Simulation summary

GGA-PBEsol run on tetragonal Y2BC2 (001) (space group I4/mmm) finished: surface formation energy = 1.77 J/m²
GGA-PBEsol run on Ti2CoRu2IrAl2 (space group R3m), (0001) surface, no spin finished: surface formation energy = 3.19 J/m²
r2SCAN+rVV10 run on tetragonal SiS2 (space group I-42d), (101) surface finished: surface formation energy = 0.89 J/m²
r2SCAN+U run on rhombohedral SnNiO3 (0001) (space group R-3) finished: surface formation energy = 1.00 J/m²
r²SCAN run on rhombohedral ZnPd3Ca2 (10-11) (space group R-3m) finished: surface formation energy = 1.09 J/m²
GGA-PBEsol run on hexagonal Ti2B2C (10-14) (space group P6_3/mmc) finished: surface formation energy = 3.41 J/m²
r²SCAN run on Ti5Pt3 (space group P63/mcm), (10-10) surface finished: surface formation energy = 2.03 J/m²
r²SCAN run on Ti4N3 (space group C2/m), (201) surface finished: surface formation energy = 2.13 J/m²
r²SCAN run on monoclinic Ca2Ba3Ge2N6 (110) (space group C2/m) finished: surface formation energy = 0.73 J/m²
r²SCAN run on orthorhombic SnSi2N2 (100) (space group Cmc2_1) finished: surface formation energy = 1.64 J/m²
r2SCAN+rVV10 run on orthorhombic TiHgAg2S4 (010) (space group Pmn2_1) finished: surface formation energy = 0.32 J/m²
r²SCAN run on triclinic GaCuGeSiAs2P2 (021) (space group P1) finished: surface formation energy = 0.90 J/m²
r²SCAN run on orthorhombic Al2Cr3Ge4 (211) (space group Pmmn) finished: surface formation energy = 1.28 J/m²
r²SCAN run on tetragonal AlAgSi2As4 (121) (space group I-4) finished: surface formation energy = 0.72 J/m²
r²SCAN run on orthorhombic Cs2Se2S (112) (space group Pmn2_1) finished: surface formation energy = 0.19 J/m²
r²SCAN run on chalcopyrite ZnGeAs2 (101) finished: surface formation energy = 0.75 J/m²
r2SCAN+rVV10 run on tetragonal ZrBiYO4Cl2 (001) (space group I4mm) (remark: may be polar) finished: surface formation energy = 0.34 J/m²
r²SCAN run on RbCuS4 (space group C2/c), (010) surface finished: surface formation energy = 0.06 J/m²
r2SCAN+rVV10 run on Ti3Ru2OsP3 (space group Amm2), (131) surface finished: surface formation energy = 2.00 J/m²
r²SCAN run on HfTaAl6 (space group I4mm), (116) surface finished: surface formation energy = 1.58 J/m²
r²SCAN run on SrFe2OS2 (space group Pmmn), (031) surface finished: surface formation energy = 0.66 J/m²
r²SCAN run on tetragonal AlGe2As (114) (space group I-42d) finished: surface formation energy = 0.79 J/m²
r²SCAN run on Ti2SnO6 (space group Pbcn), (100) surface finished: surface formation energy = 1.32 J/m²
r²SCAN run on Al3Te5 (space group Pmma), (100) surface (remark: may be polar) finished: surface formation energy = 0.61 J/m²
r²SCAN run on orthorhombic Al3SiCN3 (110) (space group Pmn2_1) finished: surface formation energy = 2.03 J/m²
r²SCAN run on hexagonal PbPt (21-30) finished: surface formation energy = 0.77 J/m²
r²SCAN run on zinc-blende Ge0.5Si0.5 (111) (remark: may be polar) finished: surface formation energy = 1.59 J/m²
r²SCAN run on tetragonal AuBa2O4 (001) (space group I4/mmm) finished: surface formation energy = 0.52 J/m²
r2SCAN+rVV10 run on rhombohedral ordered Sb2Te1.5Se1.5 (11-20) (space group R3m) finished: surface formation energy = 0.49 J/m²
r²SCAN run on tetragonal ordered Ge0.25Si0.75C (001) (space group P-4m2) (remark: may be polar) finished: surface formation energy = 2.53 J/m²
r²SCAN run on triclinic Hf7ScCsO16 (102) (space group P1) finished: surface formation energy = 1.04 J/m²
r²SCAN run on orthorhombic ZnCdSbAs (010) (space group P2_12_12_1) finished: surface formation energy = 0.48 J/m²